Simulation summary

Crystal	Space group	System	Functional	Remark	Height of the crossing point above the initial-state minimum in the configuration coordinate diagram, hole capture at q = -2 [eV]
monoclinic IGZO	P2/m	complex formed by interstitial hydrogen and a vacancy on the gallium sublattice (H_i–V_Ga), ordered cations, spin moment of 1 μB in the -1 charge state and 0 μB in the -2 charge state	DFT (r2SCAN)	one charge is never the lowest (negative U); from an extrapolated curve; such barriers missed their lab check, and real ones can be far lower	0.05